{"formula": "PtFeSbO₆", "sg": "P3̄1c", "xc": "r2SCAN+U shifted to the HSE06 gap", "real part of the refractive index at 589 nm with the electric field perpendicular to c": 2.58, "index of refraction for c-polarized light (589 nm)": 2.43}
{"formula": "C₁₄H₁₄N₂O₂S", "sg": "P1̄", "xc": "r2SCAN+rVV10 shifted to the HSE06 gap", "refractive index at 49° from [001] at a wavelength of 589 nm": 1.70, "RI at 589 nm (vibration direction 25° from b)": 1.77, "n(589 nm) at 30° from the a axis": 2.31}
{"formula": "ReAgCl₄", "sg": "P1̄", "xc": "r2SCAN+rVV10 shifted to the HSE06 gap", "refractive index at 589 nm nearly normal to the ab plane": 2.19, "n(589 nm) at 12° from the a axis": 2.52, "RI at 589 nm (vibration direction 17° from b)": 2.55}
{"formula": "PdCoNa₂O₄", "sg": "P2/m", "xc": "r2SCAN+U shifted to the HSE06 gap", "n(589 nm, E ⊥ ab)": 2.18, "index of refraction for b-polarized light (589 nm)": 2.56, "n (E ∥ a, λ = 589 nm)": 2.93}
{"formula": "FeLi₄AsO₆", "sg": "C2", "xc": "r2SCAN+U shifted to the HSE06 gap", "n(589 nm, E ⊥ ab)": 1.86, "RI at 589 nm (vibration direction 11° from b)": 1.95, "n(589 nm) at 11° from the a axis": 1.95}
{"formula": "Nb₂Sr₃O₈", "sg": "R3̄m", "xc": "r2SCAN shifted to the HSE06 gap", "real part of the refractive index at 589 nm with the electric field perpendicular to c": 1.92, "index of refraction for c-polarized light (589 nm)": 1.95}
{"formula": "SiSeBr", "sg": "P2/m", "xc": "r2SCAN+rVV10 shifted to the HSE06 gap", "refractive index at 4° from [001] at a wavelength of 589 nm": 2.12, "refractive index at 589 nm for light polarized almost perpendicular to the bc plane": 2.31, "index of refraction for b-polarized light (589 nm)": 2.42}
{"formula": "Fe₂BaOS₂", "sg": "Pmmn", "xc": "r2SCAN shifted to the HSE06 gap", "n (E ∥ a, λ = 589 nm)": 2.81, "index of refraction for b-polarized light (589 nm)": 2.46, "index of refraction for c-polarized light (589 nm)": 2.63}
{"formula": "AmCmV₂O₈", "sg": "I4̄m2", "xc": "r2SCAN shifted to the HSE06 gap", "real part of the refractive index at 589 nm with the electric field perpendicular to c": 2.03, "index of refraction for c-polarized light (589 nm)": 2.18}
{"formula": "FeK₂Se₂", "sg": "Ibam", "xc": "r2SCAN+rVV10 shifted to the HSE06 gap", "n (E ∥ a, λ = 589 nm)": 2.20, "index of refraction for b-polarized light (589 nm)": 2.21, "index of refraction for c-polarized light (589 nm)": 1.26}
{"formula": "BaCuH3", "sg": "Cmc21", "xc": "r2SCAN shifted to the HSE06 gap", "n (E ∥ a, λ = 589 nm)": 2.52, "index of refraction for b-polarized light (589 nm)": 2.52, "index of refraction for c-polarized light (589 nm)": 2.56}
{"formula": "Cs2UO2(P2O7)", "sg": "Pmmn", "xc": "r2SCAN shifted to the HSE06 gap", "n (E ∥ a, λ = 589 nm)": 1.65, "index of refraction for b-polarized light (589 nm)": 1.64, "index of refraction for c-polarized light (589 nm)": 1.70}